DFT results

## ordered InGa0.5Al0.5O3 [#8], +2.25% shear deformation between [001] and [010]
MACE-MPA-0 (machine-learned potential) results
energy relative to the unstrained cell: 0.311 meV/atom
shear stress: 0.367 GPa

## manganese(II) telluride [#194], +6.75% shear deformation between [11-20] and [0001]
PET-OMat-S (machine-learned potential) results
remark: doubtful: it relaxed to a cell whose proportions differ from the given one's by over 8%
energy relative to the unstrained cell: 7.449 meV/atom
shear stress: 1.512 GPa

## α-quartz SiO2 [P3221], +1% biaxial strain in the (0001) plane
non-SCC DFTB (tight binding) results
energy relative to the unstrained cell: 0.572 meV/atom
mean in-plane stress, positive in tension: 0.730 GPa

## Cr1 O4 Re1 [#71], [001] axis strained uniaxially by +0.75%
MACE-MPA-0 (machine-learned potential) results
energy relative to the unstrained cell: 0.542 meV/atom
uniaxial stress, positive in tension: 2.122 GPa

## In2 N7 Sc5 [#12], -2.25% biaxial strain parallel to (001), zero out-of-plane strain
GGA-PBEsol results
energy relative to the unstrained cell: 20.10 meV/atom
mean in-plane stress, positive in tension: -12.64 GPa

## Ga3 O6 Y1 [#146], (0001) in-plane biaxial strain of -3%
GFN1-xTB (tight binding) results
energy relative to the unstrained cell: 15.84 meV/atom
mean in-plane stress, positive in tension: -9.025 GPa

## Ga1 Ge2 Sb1 Te5 [#156], (0001) in-plane biaxial strain of +1%
DFT-LDA results
energy relative to the unstrained cell: 0.983 meV/atom
mean in-plane stress, positive in tension: 0.671 GPa

## C5 Ta3 Ti2 [#12], [010] axis strained uniaxially by +0.75%
MACE-MPA-0 (machine-learned potential) results
energy relative to the unstrained cell: 1.180 meV/atom
uniaxial stress, positive in tension: 4.637 GPa

## four-layer hexagonal barium ruthenate, +3% biaxial strain parallel to (0001), zero out-of-plane strain
CHGNet 0.3.0 (machine-learned potential) results
energy relative to the unstrained cell: 15.49 meV/atom
mean in-plane stress, positive in tension: 5.462 GPa

## Ga3Al4PAs6 [Cm], +2% biaxial strain in the (100) plane, other dimensions held
GFN1-xTB (tight binding) results
energy relative to the unstrained cell: 7.954 meV/atom
mean in-plane stress, positive in tension: 2.656 GPa

## ordered Hf0.5Ti0.5N [#187], (10-10) in-plane biaxial strain of -2%
CHGNet 0.3.0 (machine-learned potential) results
energy relative to the unstrained cell: 11.37 meV/atom
mean in-plane stress, positive in tension: -8.825 GPa

## Nb1 W7 [#115], [100] axis strained uniaxially by +0.8%
PET-OMat-S (machine-learned potential) results
energy relative to the unstrained cell: 1.537 meV/atom
uniaxial stress, positive in tension: 3.536 GPa

## ordered PbHf0.5Ti0.5O3 [#99], +3% biaxial strain parallel to (001), zero out-of-plane strain
DFT-LDA results
energy relative to the unstrained cell: 24.70 meV/atom
mean in-plane stress, positive in tension: 9.871 GPa

## ordered In0.5Al0.5As0.5Sb0.25P0.25 [#6], (100) in-plane biaxial strain of -2%
GGA-PBE results
energy relative to the unstrained cell: 5.962 meV/atom
mean in-plane stress, positive in tension: -1.785 GPa

## ordered Ge0.5Si0.5O2 [#113], (100) in-plane biaxial strain of +1.2%
rigid-ion Morse (force field) results
energy relative to the unstrained cell: 4.524 meV/atom
mean in-plane stress, positive in tension: 6.694 GPa

## ordered In0.4Ga0.2Al0.4P [#8], (010) in-plane biaxial strain of -2%
GFN1-xTB (tight binding) results
energy relative to the unstrained cell: 7.657 meV/atom
mean in-plane stress, positive in tension: -2.647 GPa

## ordered PbS0.5Se0.5 [#166], [1-100] axis strained uniaxially by -1%
PET-MAD-S 1.6 (machine-learned potential) results
energy relative to the unstrained cell: 0.417 meV/atom
uniaxial stress, positive in tension: -0.477 GPa

## Cd6 S5 Se1 [#8], (001) in-plane biaxial strain of +1%
GGA-PBEsol results
energy relative to the unstrained cell: 0.891 meV/atom
mean in-plane stress, positive in tension: 0.672 GPa

## carbon, ultrathin sheet, both in-plane lattice constants changed by -1.5%
GFN1-xTB (tight binding) results
energy relative to the unstrained cell: 18.45 meV/atom
mean in-plane stress, positive in tension: -7.823 N/m

## ordered HfSe0.75S1.25, ultrathin sheet, both in-plane lattice constants changed by -1.2%
SevenNet-0 (machine-learned potential) results
energy relative to the unstrained cell: 2.698 meV/atom
mean in-plane stress, positive in tension: -0.932 N/m

## Ge1 N2 O1 Si1 [#8], +3% strain along [010], no Poisson relaxation
PET-OMAD-S+D3(BJ) (machine-learned potential) results
energy relative to the unstrained cell: 7.950 meV/atom
uniaxial stress, positive in tension: 6.913 GPa

## ScGa2AlO6 [R3], -2% biaxial strain in the (0001) plane
CHGNet 0.3.0 (machine-learned potential) results
energy relative to the unstrained cell: 9.827 meV/atom
mean in-plane stress, positive in tension: -7.904 GPa

## BaSrZr2O6 [P4/mmm], +1% biaxial strain in the (001) plane
rigid-ion Morse (force field) results
energy relative to the unstrained cell: 3.788 meV/atom
mean in-plane stress, positive in tension: 4.053 GPa

## AlNbO4 [Pbcn], +2.4% biaxial strain in the (001) plane
SevenNet-0 (machine-learned potential) results
energy relative to the unstrained cell: 12.59 meV/atom
mean in-plane stress, positive in tension: 7.865 GPa